Simulation summary

We ran PBE on SrC₂N₂Te₂ (C2/c, #15) and found that its calculated smallest direct gap is 2.297 eV.